Relaxed structures from a DFT study of Pt(MeCp)Me3 adsorbed on Si(110), with one H on each top Si atom

They can include metastable forms and reference structures, such as a clean host or a free molecule. Learned potentials proposed many of the starting structures, and made any amorphous part.

A slab (C9H40PtSi60), relaxed in r2SCAN+rVV10 with the first 24 atoms held:
110
Lattice="11.531 0 0 0 10.8715 0 0 0 31" pbc="T T F"
H 0 0.874 5
H 3.844 0.874 5
H 7.687 0.874 5
H 1.922 3.203 5
H 5.766 3.203 5
H 9.609 3.203 5
H 0 6.309 5
H 3.844 6.309 5
H 7.687 6.309 5
H 1.922 8.639 5
H 5.766 8.639 5
H 9.609 8.639 5
Si 0 0 6.214
Si 3.844 0 6.214
Si 7.687 0 6.214
Si 1.922 4.077 6.214
Si 5.766 4.077 6.214
Si 9.609 4.077 6.214
Si 0 5.436 6.214
Si 3.844 5.436 6.214
Si 7.687 5.436 6.214
Si 1.922 9.513 6.214
Si 5.766 9.513 6.214
Si 9.609 9.513 6.214
Si 0 1.361 8.127
Si 3.845 1.36 8.127
Si 7.687 1.359 8.13
Si 1.922 2.719 8.13
Si 5.766 2.719 8.129
Si 9.609 2.719 8.129
Si 0 6.794 8.129
Si 3.844 6.794 8.13
Si 7.687 6.794 8.129
Si 1.922 8.152 8.125
Si 5.766 8.153 8.129
Si 9.609 8.153 8.128
Si 0 -0.001 10.043
Si 3.845 0 10.045
Si 7.687 0.001 10.05
Si 5.765 4.077 10.049
Si 9.61 4.077 10.05
Si 7.687 5.435 10.049
Si 1.923 9.514 10.039
Si 5.766 9.512 10.049
Si 9.609 9.513 10.045
Si 1.922 4.075 10.052
Si 0.001 5.436 10.05
Si 3.843 5.436 10.051
Si -0.001 1.354 11.965
Si 3.846 1.354 11.967
Si 7.686 1.362 11.97
Si 1.923 2.713 11.972
Si 5.764 2.72 11.97
Si 9.611 2.717 11.97
Si 0.004 6.798 11.969
Si 3.843 6.797 11.97
Si 7.687 6.793 11.969
Si 1.923 8.161 11.959
Si 5.766 8.155 11.971
Si 9.609 8.152 11.963
Si 1.923 4.08 13.884
Si 5.764 4.088 13.882
Si 9.611 4.085 13.881
Si 0.003 5.427 13.879
Si 3.841 5.43 13.883
Si 7.688 5.428 13.881
Si 1.928 9.525 13.871
Si 5.768 9.517 13.886
Si 9.602 9.519 13.871
Si 3.851 10.866 13.884
Si 7.685 10.866 13.88
Si 11.528 10.857 13.875
H 3.86 0.886 15.081
H 7.694 0.864 15.097
H 11.515 0.878 15.073
H 1.921 3.206 15.1
H 5.763 3.213 15.095
H 9.614 3.212 15.095
H 0.003 6.298 15.096
H 3.838 6.305 15.097
H 7.69 6.302 15.094
H 1.93 8.616 15.053
H 5.776 8.64 15.096
H 9.584 8.635 15.078
H 0.026 8.416 16.381
H 1.853 0.561 16.55
H 3.528 8.795 16.674
H 10.392 0.046 17.067
C 0.171 8.44 17.45
H 4.196 10.281 17.382
C 1.919 0.661 17.635
C 3.687 9.343 17.605
H 1.583 6.746 17.81
H 9.098 9.99 17.824
H 2.835 1.198 17.883
H 1.06 1.235 17.996
C 10.093 10.414 17.988
C 0.97 7.539 18.213
H 4.315 8.748 18.27
C 11.061 9.342 18.359
Pt 1.859 9.666 18.498
H 10.012 0.292 18.776
H 3.891 0.083 19.632
C 0.848 7.881 19.582
C 11.488 9.004 19.668
C 2.96 10.532 20.009
H 1.325 7.381 20.409
H 2.373 0.454 20.474
H 11.179 9.502 20.575
H 3.193 9.767 20.752

A slab (C9H40PtSi60), relaxed in r2SCAN+rVV10 with the first 24 atoms held:
110
Lattice="11.531 0 0 0 10.8715 0 0 0 31" pbc="T T F"
H 0 0.874 5
H 3.844 0.874 5
H 7.687 0.874 5
H 1.922 3.203 5
H 5.766 3.203 5
H 9.609 3.203 5
H 0 6.309 5
H 3.844 6.309 5
H 7.687 6.309 5
H 1.922 8.639 5
H 5.766 8.639 5
H 9.609 8.639 5
Si 0 0 6.214
Si 3.844 0 6.214
Si 7.687 0 6.214
Si 1.922 4.077 6.214
Si 5.766 4.077 6.214
Si 9.609 4.077 6.214
Si 0 5.436 6.214
Si 3.844 5.436 6.214
Si 7.687 5.436 6.214
Si 1.922 9.513 6.214
Si 5.766 9.513 6.214
Si 9.609 9.513 6.214
Si 0 1.358 8.13
Si 3.843 1.36 8.125
Si 7.687 1.359 8.128
Si 1.921 2.718 8.127
Si 5.765 2.718 8.127
Si 9.609 2.718 8.13
Si -0.001 6.796 8.128
Si 3.843 6.795 8.131
Si 7.688 6.795 8.129
Si 1.921 8.153 8.13
Si 5.766 8.153 8.129
Si 9.609 8.154 8.128
Si 1.921 4.08 10.043
Si 5.765 4.081 10.043
Si 9.61 4.08 10.049
Si 0 5.439 10.049
Si 7.687 5.439 10.05
Si 9.609 9.511 10.048
Si 0 10.869 10.049
Si 3.843 10.868 10.04
Si 7.687 10.868 10.045
Si 3.843 5.44 10.053
Si 1.922 9.509 10.053
Si 5.764 9.509 10.051
Si 3.842 1.363 11.949
Si 0 1.358 11.966
Si 7.688 1.36 11.959
Si 1.919 2.72 11.957
Si 5.766 2.718 11.955
Si 9.61 2.719 11.967
Si 0.001 6.796 11.972
Si 3.843 6.787 11.986
Si 7.686 6.795 11.973
Si 1.924 8.155 11.98
Si 5.763 8.154 11.978
Si 9.609 8.153 11.97
Si 3.842 0.01 13.863
Si 11.529 0.001 13.884
Si 1.913 4.071 13.877
Si 5.769 4.071 13.872
Si 9.608 4.082 13.881
Si 0 5.424 13.879
Si 3.841 5.408 13.898
Si 7.685 5.422 13.881
Si 1.923 9.534 13.888
Si 5.764 9.535 13.883
Si 9.612 9.522 13.878
Si 7.694 10.869 13.872
H 3.845 0.913 15.054
H 7.713 0.886 15.075
H 11.518 0.879 15.094
H 1.887 3.175 15.07
H 5.79 3.169 15.064
H 9.607 3.208 15.095
H 0.004 6.295 15.095
H 3.846 6.28 15.112
H 7.678 6.291 15.098
H 1.935 8.668 15.107
H 5.757 8.671 15.104
H 9.606 8.652 15.094
H 5.758 0.521 16.429
H 3.877 3.378 16.508
H 2.186 0.784 16.66
H 6.856 3.008 17.225
H 1.461 2.219 17.41
C 5.576 0.501 17.492
C 2.011 1.298 17.607
C 3.755 3.515 17.584
H 4.178 9.65 17.747
H 2.811 4.029 17.77
H 8.134 2.083 18.009
H 4.577 4.125 17.969
C 7.127 2.487 18.145
C 4.763 10.44 18.195
H 1.414 0.659 18.261
C 6.165 1.39 18.45
Pt 3.828 1.672 18.499
H 7.165 3.217 18.954
H 1.778 2.966 19.593
C 4.822 10.746 19.579
C 5.692 1.006 19.73
C 2.716 2.572 19.982
H 3.292 3.389 20.418
H 4.324 10.213 20.373
H 5.952 1.487 20.662
H 2.497 1.829 20.75
